Computed values

amorphous SiO$_{2}$ with 4.1×10¹⁴ OH/cm², AlCl3 adsorbed on a full inhibitor layer of (dimethylamino)trimethylsilane (bound by SiMe3(NMe2) + H* → SiC3H9* + C2H7N; 2.8 per nm²), less one molecule per cell,, 1.45 nm² surface unit cell, gas-phase pressure of 10 Pa
functional: transition-state theory on optB88-vdW//r2SCAN+rVV10
remark: not checked against measurements; one patch of a glass that a learned potential made; the slab has a lower form; with estimated vibrations
log₁₀ of the equilibrium fractional surface coverage of the undissociated molecule at 250 °C, reactions excluded: -0.1

clean Ru(0001) surface, tetrakis(dimethylamido)hafnium adsorbed on a full inhibitor layer of pyridine (bound by pyridine → pyridine*; 2.5 per nm²), less one molecule per cell,, 1.57 nm² surface unit cell, gas-phase pressure of 10 Pa
functional: transition-state theory on r2SCAN+rVV10
remark: not checked against measurements; with estimated vibrations
log₁₀ of the equilibrium fractional surface coverage of the undissociated molecule at 250 °C, reactions excluded: -3.7

amorphous Si3N4 with 4.3 NH2 and 4.3 NH per nm², MoO2Cl2 adsorbed on a full inhibitor layer of hexafluoroacetylacetone (enol) (bound by Hhfac + NH2* → C5HO2F6* + NH3; 1.7 per nm²), 1.16 nm² cell, gas at 10 Pa
functional: transition-state theory on HSE06-D3(BJ)//r2SCAN+rVV10
remark: not checked against measurements; one patch of a glass that a learned potential made; the slab has a lower form; with estimated vibrations
log₁₀ of the equilibrium fractional surface coverage of the undissociated molecule at 400 °C, reactions excluded: -10.0

clean W(110) surface, MoOF4 adsorbed on a full inhibitor layer of aniline (bound by aniline → C6H6N* + ½ H2; 2.0 per nm²), less one molecule per cell,, 1.48 nm² surface unit cell, gas-phase pressure of 10 Pa
functional: transition-state theory on r2SCAN+rVV10
remark: not checked against measurements; with estimated vibrations
log₁₀ of the equilibrium fractional surface coverage of the undissociated molecule at 400 °C, reactions excluded: 0.0

amorphous Al$_{2}$O$_{3}$ with 7.2×10¹⁴ OH/cm², Mo(CO)6 adsorbed on a full inhibitor layer of 1,2,4-triazole (bound by triazole + OH* → C2H2N3* + H2O; 2.7 per nm²), 1.11 nm² surface unit cell, gas-phase pressure of 10 Pa
functional: transition-state theory on r2SCAN+rVV10
remark: not checked against measurements; one patch of a glass that a learned potential made; the slab has a lower form; with estimated vibrations
log₁₀ of the equilibrium fractional surface coverage of the undissociated molecule at 250 °C, reactions excluded: -5.8